Simulation summary

Compound & Symmetry & Method & Result \\
\hline
Ac(BH$_{4}$)$_{3}$ & Fm-3c & DFT-r2SCAN & field gradient Vzz (Ac) 0.00 ×10²¹ V/m²; field gradient Vzz (B) -0.106 ×10²¹ V/m²; field gradient's asymmetry (B) 0.00; quadrupole coupling size (B) 0.104 MHz; highest NQR line (B) 0.052 MHz; field gradient Vzz (H) 1.76 ×10²¹ V/m² \\
Hf$_{5}$Co$_{4}$Ru & P4/mmm & DFT-r2SCAN & field gradient Vzz (Ru) 0.90 ×10²¹ V/m²; field gradient's asymmetry (Ru) 0.00; quadrupole coupling size (Ru) 9.98 MHz; highest NQR line (Ru) 2.99 MHz \\